Q: What does DFT (r2SCAN) give for La3ScMg in C2/m, #12?
A: The modulus of rigidity (G) is 15.4 GPa, the modulus of elasticity is 38.3 GPa, the Poisson's ratio is 0.24, the density is 5.08 g/cm3, the inverse volume compressibility is 24.6 GPa and the AU is 2.8.